Task: estimate the r2SCAN result for P replacing Ge (P_Ge) in orthorhombic Si3Ge (Imm2, No. 44) (substituted fraction x = 1/8).
Answer: substitution energy E_sub 0.3 eV

Q: What does LDA give for Br replacing Se (Br_Se) in trigonal PdTeSe (P3m1, No. 156) (substituted fraction x = 1/9) (remark: doubtful: it includes the strain energy of another functional's geometry)?
A: The substitution energy E_sub is -0.2 eV.

Q: What does r2SCAN give for O replacing P (O_P) (next to 1 Mo, 4 Ta and 1 W) in orthorhombic MoWTa2P4 (Amm2, No. 38) (substituted fraction x = 1/12)?
A: The substitution energy E_sub is -0.1 eV.

Q: What does PBEsol give for P substituting for O (site 3 of 3) in Na14Mn2O9 (P-3) (1 in 9)?
A: The substitution energy E_sub is 3.9 eV.

Q: What does MACE-MPA-0 (machine-learned potential) give for Cl replacing S (Cl_S) in hexagonal dihafnium sulfide (P6_3/mmc, No. 194) (substituted fraction x = 1/8)?
A: The substitution energy E_sub is 1.3 eV.

Q: What does PBEsol give for Co replacing Si (Co_Si) in rhombohedral SiSn (R-3m, No. 166) (substituted fraction x = 1/14)?
A: The substitution energy E_sub is 1.4 eV.

Task: estimate the PBE result for Hf replacing Zr (Hf_Zr) in hexagonal zirconium trichloride (P6_3/mcm, No. 193) (substituted fraction x = 1/6) (remark: doubtful: it includes the strain energy of another functional's geometry).
Answer: substitution energy E_sub 0.3 eV

Q: What does PBEsol give for S replacing Br (S_Br) in matlockite-type PbFBr (substituted fraction x = 1/8)?
A: The substitution energy E_sub is 2.5 eV.

Q: What does PET-OMat-S (machine-learned potential) give for Zr replacing Hf (Zr_Hf) in cubic Laves phase Zn2Hf (substituted fraction x = 1/8)?
A: The substitution energy E_sub is -0.2 eV.

Task: estimate the PET-OMat-S+D3(BJ) (machine-learned potential) result for Bi replacing Cd (Bi_Cd) in rhombohedral HgCdSSe (R3m, No. 160) (substituted fraction x = 1/7).
Answer: substitution energy E_sub 1.2 eV

Q: What does PBE give for Se replacing N (Se_N) in cubic aluminum nitride (F-43m, No. 216) (substituted fraction x = 1/27)?
A: The substitution energy E_sub is 4.9 eV.

Q: What does LDA give for Ga substituting for Sn (site 2 of 3) in Sn3Si7 (R3m) (1 in 12) (remark: doubtful: it includes the strain energy of another functional's geometry)?
A: The substitution energy E_sub is -0.1 eV.